DFT results

rev-vdW-DF2 predicts that Mo_5 on 2D hexagonal BN (monolayer) (unreacted with the surface) (remark: the same calculation in r2SCAN+rVV10 missed its lab check) has an energy of the heaped or upright form less the flat-lying form of -1.41 eV.
r2SCAN+rVV10 predicts that 3-atom Au cluster on the clean buckled-dimer Si(100)-p(2×2) surface (unreacted with the surface) (remark: this method missed its lab check; may include a change of the surface itself; rests on an intact structure that is metastable against reacting with the surface) has an energy of the heaped or upright form less the flat-lying form of 1.42 eV.
RPBE gives a 3-atom In cluster on Mo(110) (unreacted with the surface) (remark: the same calculation in r2SCAN+rVV10 missed its lab check) an energy of the heaped or upright form less the flat-lying form of 1.02 eV.
r2SCAN+rVV10 predicts that Rh_5 cluster adsorbed on a freestanding MoS2 monolayer with a top-side S vacancy concentration of 1/16 (unreacted with the surface) (remark: this method missed its lab check) has an energy of the heaped or upright form less the flat-lying form of -0.14 eV.
r2SCAN+rVV10 predicts that a 6-atom Sb cluster on bare α-Al2O3(0001) (unreacted with the surface) (remark: this method missed its lab check; the flat form isn't level) has an energy of the heaped or upright form less the flat-lying form of -0.81 eV.
RPBE gives 4-atom Nb cluster on the Ru(0001) surface (unreacted with the surface) (remark: the same calculation in r2SCAN+rVV10 missed its lab check) an energy of the heaped or upright form less the flat-lying form of 1.55 eV.
RPBE predicts that a 5-atom Mn cluster on bare cubic TaN(100), distorted (unreacted with the surface) (remark: the same calculation in r2SCAN+rVV10 missed its lab check; a soft, vacancy-free slab, unlike the real crystal) has an energy of the heaped or upright form less the flat-lying form of -0.41 eV.
r2SCAN+rVV10 predicts that a 4-atom Fe cluster on monolayer WSe2 (unreacted with the surface) (remark: this method missed its lab check; the flat form isn't level) has an energy of the heaped or upright form less the flat-lying form of -0.39 eV.
PBEsol gives In_6 on graphene (unreacted with the surface) (remark: the same calculation in r2SCAN+rVV10 missed its lab check) an energy of the heaped or upright form less the flat-lying form of -0.39 eV.
RPBE gives a 4-atom Mo cluster on TiN(111), with a full layer of O in the places of the next N, and H on one O in three (unreacted with the surface) (remark: the same calculation in r2SCAN+rVV10 missed its lab check; rests on an intact structure that is metastable against reacting with the surface; an idealized termination) an energy of the heaped or upright form less the flat-lying form of -0.44 eV.
r2SCAN+rVV10 gives a 6-atom Ru cluster on monolayer 1T-SnS2 (unreacted with the surface) (remark: this method missed its lab check; a larger cell may hold a lower, longer shape; rests on an intact structure that is metastable against reacting with the surface; its magnetic state differs between methods; the flat form isn't level) an energy of the heaped or upright form less the flat-lying form of -1.32 eV.
HSE06+D3(BJ)//r2SCAN+rVV10 gives a 6-atom Co cluster on monolayer 1T-PtSe2 (unreacted with the surface) (remark: the same calculation in r2SCAN+rVV10 missed its lab check; a larger cell may hold a lower, longer shape; rests on an intact structure that is metastable against reacting with the surface; the program warned about an electronic state; the flat form isn't level) an energy of the heaped or upright form less the flat-lying form of 0.10 eV.